Computed values

Task: estimate the DFT (r2SCAN) result for ZnAu2Ag3 (Cmmm).
Answer: nearest neighbours (Au–Zn) 2.76 Å and nearest neighbours (Ag–Ag) 2.81 Å

Q: What does DFT (r2SCAN) give for Ra4Au (Pm-3m)?
A: The nearest neighbours (Ra–Au) is 3.38 Å and the nearest neighbours (Ra–Ra) is 4.78 Å.

Q: What does r²SCAN+U+rVV10 give for Sn2CrRbCl8 (P-1)?
A: The nearest neighbours (Cr–Cl) is 2.35 Å, the nearest neighbours (Sn–Cl) is 2.56 Å and the nearest neighbours (Rb–Cl) is 3.27 Å.

Q: What does r²SCAN+U give for UK3I2Br6 (C2/m)?
A: The nearest neighbours (U–Br) is 2.70 Å and the nearest neighbours (K–I) is 3.38 Å.

Task: estimate the DFT (r2SCAN) result for CdTaO3F (P21/m).
Answer: nearest neighbours (Ta–O) 1.78 Å, nearest neighbours (Ta–F) 2.09 Å and nearest neighbours (Cd–O) 2.12 Å

Q: What does DFT (r2SCAN) give for Cu9Mg3Y2 (C222)?
A: The nearest neighbours (Cu–Cu) is 2.43 Å, the nearest neighbours (Mg–Cu) is 2.57 Å, the nearest neighbours (Mg–Mg) is 2.57 Å and the nearest neighbours (Y–Cu) is 2.83 Å.

Task: estimate the DFT (r2SCAN) result for AgMoZr6 (I4/mmm).
Answer: nearest neighbours (Zr–Ag) 2.91 Å, nearest neighbours (Zr–Mo) 2.91 Å and nearest neighbours (Zr–Zr) 3.10 Å

Task: estimate the r²SCAN+rVV10 result for AgV4Te8 (R-3m).
Answer: nearest neighbours (V–Te) 2.71 Å and nearest neighbours (Ag–Te) 2.91 Å

Q: What does r²SCAN+U give for PuMnCd2O6 (R-3)?
A: The nearest neighbours (Mn–O) is 1.92 Å, the nearest neighbours (Cd–O) is 2.19 Å and the nearest neighbours (Pu–O) is 2.22 Å.

Q: What does DFT (r2SCAN) give for Ag2La2Sr (P4/mbm)?
A: The nearest neighbours (Ag–Ag) is 3.12 Å, the nearest neighbours (La–Ag) is 3.24 Å and the nearest neighbours (Sr–Ag) is 3.48 Å.

Q: What does DFT (r2SCAN) give for GaIr2Ni4Si (P-4m2)?
A: The nearest neighbours (Ir–Si) is 2.47 Å, the nearest neighbours (Ni–Ir) is 2.47 Å, the nearest neighbours (Ni–Ni) is 2.49 Å and the nearest neighbours (Ni–Ga) is 2.58 Å.

Task: estimate the DFT (r2SCAN) result for Zn2Tl2KF7 (I4/mmm).
Answer: nearest neighbours (Zn–F) 1.99 Å, nearest neighbours (K–F) 2.85 Å and nearest neighbours (Tl–F) 2.88 Å